Compound	Symmetry	Theory	Remark	Result
Sr2AgCuO4	No. 123	r2SCAN + spin-orbit coupling	The undoped crystal's own electrons and holes change the coefficient by 10 μV/K or more up to 10²¹ per cm³ at 300 K, up to 10²¹ at 600 K and up to 10²¹ at 900 K, and the second set's often at heavier doping and lower temperature too. Those values hang on the overlap, and on giving electrons and holes the same relaxation time. r2SCAN can close a real gap. HSE06 gives these bands no gap	S_undoped(300 K) 7 μV/K; S_undoped(600 K) 13 μV/K; S_undoped(900 K) 18 μV/K
Ti4AuInN2	No. 187	r²SCAN	-	relative increase in electrical resistivity with temperature at 300 K 0.41 % per K; ρ(77 K) 4.5 micro-ohm cm; resistivity of a 8 nm nanowire along the most favorable of the three axes at 300 K 43 micro-ohm cm; current-weighted average electron MFP ⟨ℓ⟩ at 300 K 5.1 nm; Drude relaxation time at 300 K 12 fs; electronic contribution to the thermal conductivity at 300 K (Wiedemann–Franz law) 19 W/m-K
Ti2AlN	No. 160	r²SCAN	-	lattice vibrational free energy at 50 K 64 meV/atom; lattice vibrational free energy at 100 K 63 meV/atom; lattice vibrational free energy at 200 K 56 meV/atom; lattice vibrational free energy at 298 K 42 meV/atom; lattice vibrational free energy at 600 K -40 meV/atom; lattice vibrational free energy at 1000 K -204 meV/atom
TbNi(SO4)(OH)3	No. 19	r2SCAN+U and HSE06	signs depend on the cell's orientation	piezoelectric tensor component e14 -0.12 C/m²; piezoelectric tensor component e25 -0.11 C/m²; piezoelectric tensor component e36 -0.06 C/m²